Ti2CoNiO6 (space group R3) by r2SCAN+U → magnetic moment 0.0 μB/atom